DFT results

Pt4ThLaSi4 [C2/m, no. 12], aluminum on the silicon site (AlSi) (site 2 of 2), 1 out of 12; PBEsol; energy of substitution 0.17 eV
UY6O12 [R-3, no. 148], sulfur on the oxygen site (SO) (4-fold site), 1 out of 24; r2SCAN (remark: doubtful: it includes the strain energy of another functional's geometry); energy of substitution 4.30 eV
Ga5Mg2 [I4/mmm, no. 139], indium on the magnesium site (InMg), 1 out of 12; PBEsol; energy of substitution 0.83 eV
PdScLa2O6 [C2/m, no. 12], nitrogen on the oxygen site (NO) (4-fold site), 1 out of 18; PBEsol; energy of substitution 3.57 eV
V3BaO8 [R-3, no. 148], chlorine on the oxygen site (Cl_O) (3-fold site), 1 out of 24; AM05 (remark: doubtful: it includes the strain energy of another functional's geometry); energy of substitution 2.00 eV
Y2MnNi4P3 [P-4m2], Re substituting for Mn, 1 in 4; r2SCAN; energy of substitution 1.41 eV
MnAl3 [I4/mmm], Pb substituting for Al (site 1 of 2), 1 in 27; r2SCAN; energy of substitution 2.60 eV
Bi2ScLaO6 [R3, no. 146], silicon on the bismuth site (SiBi) (site 2 of 2), 1 out of 6; PBEsol (remark: doubtful: the cells may differ in a second way, such as a distortion that only some of them made, so their differences needn't come from the stated change); energy of substitution -3.38 eV
SnPdTi6 [Pm-3, no. 200], zirconium on the titanium site (ZrTi), 1 out of 24; PBEsol; energy of substitution 0.14 eV
SrSiO3 [Pm-3m], Zr substituting for Sr, 1 in 8; PBEsol; energy of substitution 4.58 eV
chalcopyrite GaCuS2 [I-42d, no. 122], selenium on the sulfur site (SeS), 1 out of 16; HSE06 (remark: doubtful: it includes the strain energy of another functional's geometry); energy of substitution 0.22 eV
2H-AlCuO2, selenium on the aluminum site (SeAl), 1 out of 8; PBEsol (remark: doubtful); energy of substitution 9.71 eV